Computed values

Calculations on Mg4BC (P-3m1) (P-3m1 order with 0% unlike pairs) with PET-OMat-S (machine-learned potential) yield a formation energy from the elements of 0.28 eV atom⁻¹. Calculations on TiSc₃P₂ (P6₃/mmc, no. 194) (at 6 GPa) with HSE06 yield a density of states N(E) averaged over approximately E_F ± 0.4 eV of 0.400 states/eV per atom.